Simulation summary

At the AM05 level, a Mo substitutional on P in Ag3PS4 (silver tetrathiophosphate) in Pmn2_1, #31 (site fraction 1/4) shows a net spin moment of the cell of 0.997 μB and a largest spin moment on one atom of 0.644 μB.